First-principles data

Compound; Space group; System; Functional; Remark; ²⁷Al C_Q [MHz]; Integrated spin magnetization in the atom's Voronoi volume [electrons]
wurtzite aluminum nitride; -; molybdenum incorporated on the aluminum sublattice (Mo(Al)), charge 0, spin 1/2, about Cs symmetry, nucleus: Al with 4 N at 1.87 to 1.91 Å, 2.84 Å from the atom with the most spin, mean of 2 alike; DD-PBE0 on HSE06 geometries; the ground state is unsure; -3.51; 0.009
α-alumina; R-3c; chlorine incorporated on the oxygen sublattice next to nitrogen incorporated on the oxygen sublattice (Cl(O)–N(O)), charge +1, spin 1/2, about C1 symmetry, nucleus: Al with 5 O at 1.85 to 2.00 Å and 1 N at 1.91 Å, 1.91 Å from the atom with the most spin; r²SCAN on HSE06 geometries; -; -5.50; 0.001